compound, symmetry, method, result
NaPuCl6, No. 225, r2SCAN+U, mean Bader charge (Na) 0.90 e; mean Bader charge (Pu) 2.33 e; mean Bader charge (Cl) -0.54 e
SrCr2(SeO3)4, P2/m, r2SCAN+U, mean Bader charge (Sr) 1.72 e; mean Bader charge (Cr) 1.93 e; mean Bader charge (Se) 2.09 e; mean Bader charge (O) -1.16 e
RbTl2AlF6, No. 166, r²SCAN, mean Bader charge (Rb) 0.91 e; mean Bader charge (Tl) 0.87 e; mean Bader charge (Al) 2.63 e; mean Bader charge (F) -0.88 e
Ta2W3Mo2, No. 166, r²SCAN, mean Bader charge (Ta) 0.70 e; mean Bader charge (W) -0.33 e; mean Bader charge (Mo) -0.20 e
Ca2Ni3Ga4, Fmmm, r²SCAN, mean Bader charge (Ca) 1.33 e; mean Bader charge (Ni) -0.55 e; mean Bader charge (Ga) -0.25 e
CeAl4C4, No. 87, r²SCAN, mean Bader charge (Ce) 1.85 e; mean Bader charge (Al) 2.37 e; mean Bader charge (C) -2.83 e
CsZnAlAs2, No. 67, r2SCAN+rVV10, mean Bader charge (Cs) 0.78 e; mean Bader charge (Zn) 0.40 e; mean Bader charge (Al) 2.02 e; mean Bader charge (As) -1.60 e
C15H23NO, C2, r2SCAN+rVV10, mean Bader charge (C) 0.07 e; mean Bader charge (H) 0.05 e; mean Bader charge (O) -1.15 e; mean Bader charge (N) -1.04 e
Bi2InCrO6, P21/c, r2SCAN+U, mean Bader charge (Bi) 1.94 e; mean Bader charge (In) 1.95 e; mean Bader charge (Cr) 1.88 e; mean Bader charge (O) -1.28 e
Ba5Au4In, No. 123, r²SCAN, mean Bader charge (Ba) 1.21 e; mean Bader charge (Au) -1.23 e; mean Bader charge (In) -1.10 e
Ti6ZnC, No. 148, r²SCAN, mean Bader charge (Ti) 0.65 e; mean Bader charge (Zn) -1.45 e; mean Bader charge (C) -2.46 e
NbVAl, No. 62, r²SCAN, mean Bader charge (Nb) 0.08 e; mean Bader charge (V) 0.20 e; mean Bader charge (Al) -0.28 e
EuAs2O6, No. 162, r²SCAN, mean Bader charge (Eu) 1.78 e; mean Bader charge (As) 2.81 e; mean Bader charge (O) -1.24 e
NiAu2(CN)8·8H2O, No. 2, r2SCAN+rVV10, mean Bader charge (Ni) 1.41 e; mean Bader charge (Au) 0.88 e; mean Bader charge (C) 0.93 e; mean Bader charge (O) -1.25 e; mean Bader charge (N) -1.35 e; mean Bader charge (H) 0.64 e
Na3Fe2PdO6, No. 12, r2SCAN+U, mean Bader charge (Na) 0.86 e; mean Bader charge (Fe) 1.88 e; mean Bader charge (Pd) 1.16 e; mean Bader charge (O) -1.25 e
scandium tellurite, No. 62, r²SCAN, mean Bader charge (Sc) 2.15 e; mean Bader charge (Te) 2.42 e; mean Bader charge (O) -1.29 e
YScPTe, No. 160, r²SCAN, mean Bader charge (Y) 1.69 e; mean Bader charge (Sc) 1.65 e; mean Bader charge (P) -2.01 e; mean Bader charge (Te) -1.33 e
TiMn5Co6, No. 71, r²SCAN, mean Bader charge (Ti) 1.37 e; mean Bader charge (Mn) 0.43 e; mean Bader charge (Co) -0.59 e
Cu2AuSiSe4, No. 121, r²SCAN, mean Bader charge (Cu) 0.47 e; mean Bader charge (Au) 0.08 e; mean Bader charge (Si) 2.06 e; mean Bader charge (Se) -0.77 e
TiTa2Nb2B6, No. 65, r²SCAN, mean Bader charge (Ti) 1.54 e; mean Bader charge (Ta) 1.12 e; mean Bader charge (Nb) 1.09 e; mean Bader charge (B) -0.99 e
Sc5Re24, I-43m, r²SCAN, mean Bader charge (Sc) 1.57 e; mean Bader charge (Re) -0.33 e
tetragonal YLF, -, r²SCAN, mean Bader charge (Li) 0.92 e; mean Bader charge (Y) 2.41 e; mean Bader charge (F) -0.83 e
K2Ag2SnSe4, No. 13, r2SCAN+rVV10, mean Bader charge (K) 0.82 e; mean Bader charge (Ag) 0.26 e; mean Bader charge (Sn) 1.27 e; mean Bader charge (Se) -0.86 e
Mn2Sb3, No. 167, r²SCAN, mean Bader charge (Mn) 0.55 e; mean Bader charge (Sb) -0.37 e
Sc3PdAu2In3, No. 189, r²SCAN, mean Bader charge (Sc) 1.60 e; mean Bader charge (Pd) -1.20 e; mean Bader charge (Au) -1.74 e; mean Bader charge (In) -0.04 e
ordered Na1.5Li0.5HfO3, No. 12, r²SCAN, mean Bader charge (Na) 0.87 e; mean Bader charge (Li) 0.91 e; mean Bader charge (Hf) 2.63 e; mean Bader charge (O) -1.46 e
MgHfPd, No. 129, r²SCAN, mean Bader charge (Mg) 1.43 e; mean Bader charge (Pd) -2.23 e
NbVZn4, No. 216, r²SCAN, mean Bader charge (Nb) 0.68 e; mean Bader charge (V) 0.75 e; mean Bader charge (Zn) -0.36 e
Hf4Co, I4/m, r²SCAN, mean Bader charge (Hf) 0.39 e; mean Bader charge (Co) -1.55 e
LiGdRhSb, F-43m, r²SCAN, mean Bader charge (Li) 0.85 e; mean Bader charge (Gd) 1.33 e; mean Bader charge (Rh) -1.23 e; mean Bader charge (Sb) -0.95 e
YHfZr2P4, P2/m, r²SCAN, mean Bader charge (Y) 1.74 e; mean Bader charge (Hf) 1.85 e; mean Bader charge (Zr) 1.77 e; mean Bader charge (P) -1.78 e
Ba2NF, No. 227, r²SCAN, mean Bader charge (Ba) 1.38 e; mean Bader charge (N) -1.86 e; mean Bader charge (F) -0.90 e